First-principles data

- reactant complex (RC) for WBr5 + CH3CH(CH3)OH → W(CH3CH(CH3)O)Br4 + HBr (protolysis, gas phase), 2S+1 = 2: ωB97M-V//ωB97X-D3(BJ) (remark: not checked against measurements; strong spin-orbit coupling is left out) H(298 K) − ΣH(free reactants, 298 K) -86.8 kJ mol⁻¹
- heavily C-doped InAlP2 (P-4m2) with 3.12% substitution on the In sublattice (3.4×10²⁰ cm⁻³), long-range-ordered alloy, q = 0 dopant with periodic images, r2SCAN lattice of the undoped host, site point group m, no SOC: r2SCAN (remark: not checked against measurements; another form is close in energy, and other methods may prefer it) doping-induced shift of the lowest sublevel of the split E_c (minority spin, ↓) 0.012 eV, weight of the conduction band minimum (CBM) state in its lowest split level, minority spin 53 %, dopant-induced shift ΔE of the second-lowest sublevel of the minority-spin conduction-band edge 0.124 eV, host CBM character of the second-lowest CBM-derived minority-spin level 26 %
- TiSi2 [Fddd], free-standing 1.24 nm thick (111) film, with a the shortest axis and c the longest, 20 atomic layers, both faces Si-terminated and cut 0.28 Å above the next Si layer, with 4.4 Cl atoms/nm² adsorbed in an ordered layer on the top face: r2SCAN (remark: not checked against measurements; for the clean film: partly reconstructed from the ideal cut) E_ads per Cl atom (vs. ½ Cl2, negative = exothermic, ZPE excluded) -2.00 eV
- Ge diffusion in bulk Ru: r2SCAN (remark: this method missed its lab check) E_m of the substitutional Ge–Ru vacancy pair 2.06 eV
- peroxyacetic acid/HF oxidation of the Ge-Ge bond in GeH(GeH3)2-GeH3, a cluster model of germanium, in water, +3 explicit H2O, [preassociated etchant] = 1 M, one-step oxidation: ωB97M-V/C-PCM//B3LYP-D4 (remark: this method missed its lab check) ΔG_RC relative to isolated reactants (T = 25 °C) 37.2 kJ mol⁻¹, Gibbs energy ΔG of the post-reactive complex relative to the reactants at infinite separation (25 °C) -317.1 kJ mol⁻¹
- ZnO:Na,B (4.17 and 4.17 cat%, respectively), layered hexagonal structure with the layers fixed flat, relaxed lattice parameters and positions (zero stress), one Zn44Na2B2O48 SQS, no configurational averaging: LDA (remark: not checked against measurements) lattice parameter a 3.336 angstrom, cell length c 4.496 angstrom
- the gas-phase ion-pair formation e⁻ + AlCl2(Me-amd) → AlCl(Me-amd)⁺ + Cl⁻ + e⁻, Me-amd: N,N'-dimethylacetamidinato: CCSD(T)//ωB97X-D3(BJ) (remark: not checked against measurements) 0 K thermochemical limit for the reaction 7.37 eV
- o-HfO2 [Pca21], point defect O(i), N↑ − N↓ equivalent to 1 μB at q = -1 and 0 μB at q = -2: r2SCAN (remark: one charge is never the lowest (negative U); this method missed its lab check) (−/2−) defect level above the top of the valence band 1.17 eV, (−/2−) defect level below the bottom of the conduction band 3.77 eV
- w-AlN, point defect Mn(Al), N↑ − N↓ equivalent to 4 μB at q = 0 and 5 μB at q = -1: HSE06 (remark: such values missed their lab check) Franck–Condon shift d_FC in charge state 0, from the geometry of charge state -1 0.81 eV, Huang–Rhys factor S for relaxation in charge state 0 from the geometry of charge state -1 11, 1D effective phonon energy ħΩ, charge 0, 0/-1 CCD 64 meV, Franck–Condon shift d_FC in charge state -1, from the geometry of charge state 0 0.87 eV, Huang–Rhys factor S for relaxation in charge state -1 from the geometry of charge state 0 13, 1D effective phonon energy ħΩ, charge -1, 0/-1 CCD 60 meV
- SiCl4 adsorbate on delta-Ni2Si(100) indexed with b < a < c, Ni termination, precovered with Si at 13.4 nm⁻², lateral cell area: 1.05 nm²: rev-vdW-DF2 longest chlorine-silicon bond length in the adsorbate 2.04 angstrom
- amorphous In-Ga oxide (In:Ga = 2:1), H atom (neighbours In at 1.79 Å (which has 4 O), In at 2.27 Å (6 O); nearest O at 2.51 and 2.53 Å) at interstitial H (charge -1; as H on metal; nearest metals In at 1.8 Å, In at 2.3 Å, Ga at 2.5 Å, In at 3.2 Å and Ga at 3.5 Å): HSE06 on r²SCAN geometries (remark: such values missed their lab check, which had only other elements; a learned potential made the glass; usually not the lowest form at this charge) ²H quadrupole coupling constant C_Q 0.046 MHz, asymmetry η_Q of the quadrupole coupling tensor 0.33
- a single Zn adatom at a B step (with a triangular microfacet) of Hf(0001): r²SCAN+rVV10 (remark: this method missed its lab check on barriers; the slab's magnetism may be an artefact) upper-terrace diffusion barrier (hopping) 0.216 eV, diffusion barrier for hopping along the lower step edge 0.524 eV, hopping barrier for interlayer transport down the step, measured from the upper-edge site 0.725 eV, additional step-edge barrier for hopping down, taken as descent saddle energy minus terrace saddle energy 0.527 eV, step-descent barrier by exchange, from the upper step edge 0.664 eV, Ehrlich-Schwoebel (ES) barrier, exchange mechanism, as descent saddle minus terrace saddle 0.465 eV